Computed values

DFT (r2SCAN) gives InAlP2:Zn (P-4m2, 12.5% of Al sites, [Zn] = 1.4×10²¹ cm⁻³) (chemically ordered alloy, periodic neutral impurities, r2SCAN lattice of the undoped host, spin-orbit coupling neglected) (remark: not checked against measurements) an energy of the conduction valley at 0.21 of the way from Γ to Z relative to the band edge in the undoped host of 0.134 eV, a doped-minus-undoped energy of the conduction valley at 0.21 of the way from Γ to Z relative to the conduction band edge of -0.024 eV, a separation of the R conduction valley above the conduction band edge in the pristine host of 0.267 eV and a doping-induced change in the R conduction-valley energy relative to the CBM of -0.055 eV.